Pt3Ag2 (R-3m), (10-11) surface, 4.8 Å film | DFT-HSE06 | D(E) averaged from about 0.2 eV below to about 0.2 eV above EF: 0.580 states/eV per atom
HfAgZn (I4mm), (100) surface, 7.6 Å film | LDA (VWN) | D(E) averaged from about 0.2 eV below to about 0.2 eV above EF: 0.810 states/eV per atom
Ru3Co (P63/mmc), (0001) surface, 6.2 Å film | DFT-r2SCAN | D(E) averaged from about 0.2 eV below to about 0.2 eV above EF: 1.205 states/eV per atom
Ca4Mg (P-421c) | DFT (LDA) | D(E) averaged from about 0.2 eV below to about 0.2 eV above EF: 1.299 states/eV per atom
Ag1 Cu6(100) surface (No. 71), 3.9 Å film | DFT (LDA) | D(E) averaged from about 0.2 eV below to about 0.2 eV above EF: 0.319 states/eV per atom
Sc4Ru2PdGa (R-3m) | DFT-PBEsol | D(E) averaged from about 0.2 eV below to about 0.2 eV above EF: 0.461 states/eV per atom | polycrystalline shear modulus in the Voigt-Reuss-Hill approximation: 47.81 GPa | VRH Young's modulus: 128.1 GPa | C11: 201.6 GPa | C12: 105.8 GPa | C13: 93.71 GPa
Ca1 Sn1 Zn1 (No. 186) | v2-sregTM | D(E) averaged from about 0.2 eV below to about 0.2 eV above EF: 0.110 states/eV per atom
Ti3FeRh2 (P4/mmm), (110) surface, 4.1 Å film | rMS-RPBEl (remark: doubtful) | D(E) averaged from about 0.2 eV below to about 0.2 eV above EF: 0.770 states/eV per atom